Σ5 (001) twist grain boundary in CsCl-type RuAl
functional: DFT (r2SCAN)
remark: not checked against measurements; a lower structure may exist
interfacial energy of the grain boundary: 1.661 J/m2
V_exc per unit area: 0.30 Å

gas-phase dissociative electron attachment e⁻ + YH(NHMe)2 → YH(NHMe)⁻ + NHMe
functional: r2SCAN-D4//ωB97X-D3(BJ)
remark: not checked against measurements
reaction threshold energy from thermochemistry at 0 K: 3.09 eV

4H-CSi, defect pair of a boron substitutional on silicon and a phosphorus substitutional on silicon, 4H polytype, charge 0, on the Si site with 4 C at 1.89 to 1.90 Å and the Si site with 4 C at 1.88 to 1.89 Å, atom: B with 4 C at 1.74 to 1.84 Å, part of the defect
functional: PBEsol ΔSCF on r2SCAN geometries
remark: such values missed their lab check, which had only other elements
B 1s core-level binding energy shift relative to substitutional B on the Si site in charge state -1: 0.49 eV

the reaction CO2* → CO* + O* on Mo(110) precovered with 10.7 O per nm², 1.12 nm² cell
functional: RPBE//rev-vdW-DF2
remark: not checked against measurements; the layer has a lower arrangement that the search missed
ΔE of reaction with adsorbates at infinite separation: -1.93 eV